Calculated properties

With PBEsol, we obtain for VCo3 (space group Pm-3m) a rigidity modulus of 171 GPa and an E of 427 GPa. With r2SCAN, we obtain for Hf2Os3Ge (space group R-3m) a rigidity modulus of 77 GPa and an E of 210 GPa.